Simulation summary

crystal & space group & theory & result \\
\hline
CaCu$_{2}$Sn$_{2}$ & No. 12 & r2SCAN meta-GGA & square root of the a-axis mean-square displacement of Ca at 298 K 0.110 Å; Ca rms displacement from equilibrium along b, ⟨u_b²⟩^(1/2), at 298 K 0.112 Å; √⟨u_c²⟩ of Ca at 298 K 0.124 Å; square root of the a-axis mean-square displacement of Cu at 298 K 0.119 Å; Cu rms displacement from equilibrium along b, ⟨u_b²⟩^(1/2), at 298 K 0.092 Å; √⟨u_c²⟩ of Cu at 298 K 0.089 Å \\
HfZr$_{2}$Ni$_{4}$Sb$_{4}$ & No. 121 & r2SCAN meta-GGA & √⟨u_c²⟩ of Sb at 298 K 0.069 Å; square root of the mean-square displacement (MSD) of Sb along an axis normal to c at 298 K 0.069 Å \\
Ni(VO)$_{2}$(PO$_{4}$)$_{2}$·4H$_{2}$O & No. 87 & r²SCAN+U & √⟨u_c²⟩ of Ni at 298 K 0.080 Å; square root of the mean-square displacement (MSD) of Ni along an axis normal to c at 298 K 0.111 Å; √⟨u_c²⟩ of V at 298 K 0.076 Å; square root of the mean-square displacement (MSD) of V along an axis normal to c at 298 K 0.068 Å; √⟨u_c²⟩ of H at 298 K 0.161 Å; square root of the mean-square displacement (MSD) of H along an axis normal to c at 298 K 0.182 Å \\
ε-diiron nitride & - & r2SCAN meta-GGA & √⟨u_c²⟩ of Fe at 298 K 0.070 Å; square root of the mean-square displacement (MSD) of Fe along an axis normal to c at 298 K 0.074 Å; √⟨u_c²⟩ of N at 298 K 0.074 Å; square root of the mean-square displacement (MSD) of N along an axis normal to c at 298 K 0.071 Å \\
Co$_{2}$Mn$_{3}$O$_{8}$ & No. 31 & r²SCAN+U & square root of the a-axis mean-square displacement of Co at 298 K 0.066 Å; Co rms displacement from equilibrium along b, ⟨u_b²⟩^(1/2), at 298 K 0.070 Å; √⟨u_c²⟩ of Co at 298 K 0.069 Å; square root of the a-axis mean-square displacement of Mn at 298 K 0.052 Å; Mn rms displacement from equilibrium along b, ⟨u_b²⟩^(1/2), at 298 K 0.053 Å; √⟨u_c²⟩ of Mn at 298 K 0.065 Å \\
RuLaSr$_2$O$_6$ & P2$_1$/c & r2SCAN meta-GGA & square root of the a-axis mean-square displacement of Sr at 298 K 0.094 Å; Sr rms displacement from equilibrium along b, ⟨u_b²⟩^(1/2), at 298 K 0.090 Å; √⟨u_c²⟩ of Sr at 298 K 0.096 Å; square root of the a-axis mean-square displacement of La at 298 K 0.077 Å; La rms displacement from equilibrium along b, ⟨u_b²⟩^(1/2), at 298 K 0.073 Å; √⟨u_c²⟩ of La at 298 K 0.080 Å \\
Hf3Si2 & P4/mbm & r2SCAN meta-GGA & √⟨u_c²⟩ of Hf at 298 K 0.061 Å; square root of the mean-square displacement (MSD) of Hf along an axis normal to c at 298 K 0.057 Å; √⟨u_c²⟩ of Si at 298 K 0.065 Å; square root of the mean-square displacement (MSD) of Si along an axis normal to c at 298 K 0.061 Å \\
CuPt$_{2}$S$_{4}$ & No. 10 & r2SCAN meta-GGA & square root of the a-axis mean-square displacement of Cu at 298 K 0.102 Å; Cu rms displacement from equilibrium along b, ⟨u_b²⟩^(1/2), at 298 K 0.093 Å; √⟨u_c²⟩ of Cu at 298 K 0.115 Å; square root of the a-axis mean-square displacement of Pt at 298 K 0.065 Å; Pt rms displacement from equilibrium along b, ⟨u_b²⟩^(1/2), at 298 K 0.062 Å; √⟨u_c²⟩ of Pt at 298 K 0.066 Å \\
Zn$_{2}$(BO$_{3}$)(OH) & No. 4 & r2SCAN meta-GGA & square root of the a-axis mean-square displacement of B at 298 K 0.109 Å; B rms displacement from equilibrium along b, ⟨u_b²⟩^(1/2), at 298 K 0.084 Å; √⟨u_c²⟩ of B at 298 K 0.110 Å; square root of the a-axis mean-square displacement of O at 298 K 0.129 Å; O rms displacement from equilibrium along b, ⟨u_b²⟩^(1/2), at 298 K 0.104 Å; √⟨u_c²⟩ of O at 298 K 0.132 Å \\
rubidium hexabromouranate(V) (RbUBr$_{6}$) & No. 148 & r²SCAN+rVV10 & √⟨u_c²⟩ of Rb at 298 K 0.187 Å; square root of the mean-square displacement (MSD) of Rb along an axis normal to c at 298 K 0.272 Å; √⟨u_c²⟩ of U at 298 K 0.121 Å; square root of the mean-square displacement (MSD) of U along an axis normal to c at 298 K 0.143 Å; √⟨u_c²⟩ of Br at 298 K 0.180 Å; square root of the mean-square displacement (MSD) of Br along an axis normal to c at 298 K 0.186 Å \\
Ca2LaNbO6 & R3 & r2SCAN meta-GGA & √⟨u_c²⟩ of Ca at 298 K 0.093 Å; square root of the mean-square displacement (MSD) of Ca along an axis normal to c at 298 K 0.083 Å; √⟨u_c²⟩ of La at 298 K 0.091 Å; square root of the mean-square displacement (MSD) of La along an axis normal to c at 298 K 0.083 Å; √⟨u_c²⟩ of Nb at 298 K 0.074 Å; square root of the mean-square displacement (MSD) of Nb along an axis normal to c at 298 K 0.065 Å \\
Ba3Ge6O9N4 & P3 & r2SCAN meta-GGA & √⟨u_c²⟩ of N at 298 K 0.131 Å; square root of the mean-square displacement (MSD) of N along an axis normal to c at 298 K 0.080 Å \\
GaSiSe & R-3m & r²SCAN+rVV10 & √⟨u_c²⟩ of Ga at 298 K 0.104 Å; square root of the mean-square displacement (MSD) of Ga along an axis normal to c at 298 K 0.098 Å; √⟨u_c²⟩ of Si at 298 K 0.101 Å; square root of the mean-square displacement (MSD) of Si along an axis normal to c at 298 K 0.086 Å; √⟨u_c²⟩ of Se at 298 K 0.107 Å; square root of the mean-square displacement (MSD) of Se along an axis normal to c at 298 K 0.092 Å \\
Ag$_{3}$Hf$_{2}$F$_{14}$ & No. 2 & r2SCAN meta-GGA & square root of the a-axis mean-square displacement of F at 298 K 0.180 Å; F rms displacement from equilibrium along b, ⟨u_b²⟩^(1/2), at 298 K 0.165 Å; √⟨u_c²⟩ of F at 298 K 0.156 Å \\
D022 VNi3 & I4/mmm & r2SCAN meta-GGA & √⟨u_c²⟩ of V at 298 K 0.062 Å; square root of the mean-square displacement (MSD) of V along an axis normal to c at 298 K 0.060 Å; √⟨u_c²⟩ of Ni at 298 K 0.063 Å; square root of the mean-square displacement (MSD) of Ni along an axis normal to c at 298 K 0.062 Å \\
Tl2SiSe3 & P-1 & r²SCAN+rVV10 & square root of the a-axis mean-square displacement of Tl at 298 K 0.219 Å; Tl rms displacement from equilibrium along b, ⟨u_b²⟩^(1/2), at 298 K 0.211 Å; √⟨u_c²⟩ of Tl at 298 K 0.186 Å; square root of the a-axis mean-square displacement of Si at 298 K 0.153 Å; Si rms displacement from equilibrium along b, ⟨u_b²⟩^(1/2), at 298 K 0.134 Å; √⟨u_c²⟩ of Si at 298 K 0.130 Å \\
Nd2SnS5 & Pbam & r2SCAN meta-GGA & square root of the a-axis mean-square displacement of S at 298 K 0.094 Å; S rms displacement from equilibrium along b, ⟨u_b²⟩^(1/2), at 298 K 0.097 Å; √⟨u_c²⟩ of S at 298 K 0.083 Å \\
ZnV$_{2}$Te$_{2}$O$_{10}$ & No. 2 & r2SCAN meta-GGA & square root of the a-axis mean-square displacement of Zn at 298 K 0.089 Å; Zn rms displacement from equilibrium along b, ⟨u_b²⟩^(1/2), at 298 K 0.093 Å; √⟨u_c²⟩ of Zn at 298 K 0.082 Å; square root of the a-axis mean-square displacement of V at 298 K 0.076 Å; V rms displacement from equilibrium along b, ⟨u_b²⟩^(1/2), at 298 K 0.070 Å; √⟨u_c²⟩ of V at 298 K 0.072 Å \\
KNiGa2(PO4)3·2H2O & C2/c & r²SCAN+U & square root of the a-axis mean-square displacement of P at 298 K 0.073 Å; P rms displacement from equilibrium along b, ⟨u_b²⟩^(1/2), at 298 K 0.078 Å; √⟨u_c²⟩ of P at 298 K 0.072 Å; square root of the a-axis mean-square displacement of O at 298 K 0.105 Å; O rms displacement from equilibrium along b, ⟨u_b²⟩^(1/2), at 298 K 0.100 Å; √⟨u_c²⟩ of O at 298 K 0.107 Å \\
Cs$_{3}$W$_{2}$Cl$_{9}$ & No. 194 & r²SCAN+U+rVV10 & √⟨u_c²⟩ of Cs at 298 K 0.159 Å; square root of the mean-square displacement (MSD) of Cs along an axis normal to c at 298 K 0.154 Å; √⟨u_c²⟩ of W at 298 K 0.128 Å; square root of the mean-square displacement (MSD) of W along an axis normal to c at 298 K 0.119 Å; √⟨u_c²⟩ of Cl at 298 K 0.150 Å; square root of the mean-square displacement (MSD) of Cl along an axis normal to c at 298 K 0.147 Å \\
ZrSnO4 & C2/c & r2SCAN meta-GGA & square root of the a-axis mean-square displacement of O at 298 K 0.074 Å; O rms displacement from equilibrium along b, ⟨u_b²⟩^(1/2), at 298 K 0.072 Å; √⟨u_c²⟩ of O at 298 K 0.076 Å \\
BaHo$_{2}$PdO$_{5}$ & No. 127 & r2SCAN meta-GGA & √⟨u_c²⟩ of Ba at 298 K 0.088 Å; square root of the mean-square displacement (MSD) of Ba along an axis normal to c at 298 K 0.077 Å; √⟨u_c²⟩ of Ho at 298 K 0.065 Å; square root of the mean-square displacement (MSD) of Ho along an axis normal to c at 298 K 0.064 Å; √⟨u_c²⟩ of Pd at 298 K 0.050 Å; square root of the mean-square displacement (MSD) of Pd along an axis normal to c at 298 K 0.061 Å \\
Mg$_{2}$Ga$_{2}$SeS$_{4}$ & No. 164 & r²SCAN+rVV10 & √⟨u_c²⟩ of Mg at 298 K 0.110 Å; square root of the mean-square displacement (MSD) of Mg along an axis normal to c at 298 K 0.105 Å; √⟨u_c²⟩ of Ga at 298 K 0.099 Å; square root of the mean-square displacement (MSD) of Ga along an axis normal to c at 298 K 0.095 Å; √⟨u_c²⟩ of Se at 298 K 0.091 Å; square root of the mean-square displacement (MSD) of Se along an axis normal to c at 298 K 0.091 Å \\
Cu$_{2}$Ge$_{3}$O$_{8}$ & No. 12 & r2SCAN meta-GGA & square root of the a-axis mean-square displacement of O at 298 K 0.071 Å; O rms displacement from equilibrium along b, ⟨u_b²⟩^(1/2), at 298 K 0.064 Å; √⟨u_c²⟩ of O at 298 K 0.069 Å \\
LiCa2SiN3 & P21/c & r2SCAN meta-GGA & square root of the a-axis mean-square displacement of Li at 298 K 0.143 Å; Li rms displacement from equilibrium along b, ⟨u_b²⟩^(1/2), at 298 K 0.105 Å; √⟨u_c²⟩ of Li at 298 K 0.093 Å; square root of the a-axis mean-square displacement of Ca at 298 K 0.084 Å; Ca rms displacement from equilibrium along b, ⟨u_b²⟩^(1/2), at 298 K 0.086 Å; √⟨u_c²⟩ of Ca at 298 K 0.094 Å \\
AgP$_{15}$ & No. 2 & r²SCAN+rVV10 & square root of the a-axis mean-square displacement of Ag at 298 K 0.157 Å; Ag rms displacement from equilibrium along b, ⟨u_b²⟩^(1/2), at 298 K 0.143 Å; √⟨u_c²⟩ of Ag at 298 K 0.143 Å; square root of the a-axis mean-square displacement of P at 298 K 0.111 Å; P rms displacement from equilibrium along b, ⟨u_b²⟩^(1/2), at 298 K 0.102 Å; √⟨u_c²⟩ of P at 298 K 0.118 Å \\
Sr$_{3}$TbRhO$_{6}$ & No. 167 & r2SCAN meta-GGA & √⟨u_c²⟩ of O at 298 K 0.074 Å; square root of the mean-square displacement (MSD) of O along an axis normal to c at 298 K 0.085 Å \\
VRhAs & No. 62 & r2SCAN meta-GGA & square root of the a-axis mean-square displacement of V at 298 K 0.072 Å; V rms displacement from equilibrium along b, ⟨u_b²⟩^(1/2), at 298 K 0.073 Å; √⟨u_c²⟩ of V at 298 K 0.071 Å; square root of the a-axis mean-square displacement of Rh at 298 K 0.063 Å; Rh rms displacement from equilibrium along b, ⟨u_b²⟩^(1/2), at 298 K 0.062 Å; √⟨u_c²⟩ of Rh at 298 K 0.064 Å \\
GaRhS$_{3}$ & No. 62 & r2SCAN meta-GGA & square root of the a-axis mean-square displacement of Ga at 298 K 0.103 Å; Ga rms displacement from equilibrium along b, ⟨u_b²⟩^(1/2), at 298 K 0.087 Å; √⟨u_c²⟩ of Ga at 298 K 0.099 Å; square root of the a-axis mean-square displacement of Rh at 298 K 0.074 Å; Rh rms displacement from equilibrium along b, ⟨u_b²⟩^(1/2), at 298 K 0.066 Å; √⟨u_c²⟩ of Rh at 298 K 0.076 Å \\
SrAgScSe$_{2}$S & No. 63 & r2SCAN meta-GGA & square root of the a-axis mean-square displacement of Ag at 298 K 0.130 Å; Ag rms displacement from equilibrium along b, ⟨u_b²⟩^(1/2), at 298 K 0.121 Å; √⟨u_c²⟩ of Ag at 298 K 0.114 Å; square root of the a-axis mean-square displacement of Sr at 298 K 0.097 Å; Sr rms displacement from equilibrium along b, ⟨u_b²⟩^(1/2), at 298 K 0.106 Å; √⟨u_c²⟩ of Sr at 298 K 0.133 Å \\
NiTe$_{6}$O$_{13}$ & No. 148 & r²SCAN+U & √⟨u_c²⟩ of Ni at 298 K 0.082 Å; square root of the mean-square displacement (MSD) of Ni along an axis normal to c at 298 K 0.084 Å; √⟨u_c²⟩ of Te at 298 K 0.079 Å; square root of the mean-square displacement (MSD) of Te along an axis normal to c at 298 K 0.090 Å; √⟨u_c²⟩ of O at 298 K 0.102 Å; square root of the mean-square displacement (MSD) of O along an axis normal to c at 298 K 0.105 Å \\
Sr3DyRhO6 & R-3c & r2SCAN meta-GGA & √⟨u_c²⟩ of Sr at 298 K 0.074 Å; square root of the mean-square displacement (MSD) of Sr along an axis normal to c at 298 K 0.075 Å; √⟨u_c²⟩ of Dy at 298 K 0.057 Å; square root of the mean-square displacement (MSD) of Dy along an axis normal to c at 298 K 0.065 Å; √⟨u_c²⟩ of Rh at 298 K 0.052 Å; square root of the mean-square displacement (MSD) of Rh along an axis normal to c at 298 K 0.057 Å \\